First-principles data

With r2SCAN+rVV10, we obtain for a single W adatom on Au(111) under 1.5% of biaxial compression an energy in the hcp hollow less that in the fcc hollow of 0.047 eV.